Calculated properties

Compound, Space group, Case, Method, Remark, Minimum Cu–O interatomic distance in charge state +3 [Å], Displacement of Cu from the lattice site in charge state +3 [Å]
HfZrO4 (HZO), #2, "copper substituting for zirconium, an ordered alloy", r²SCAN, this charge state isn't settled, 1.79, 0.89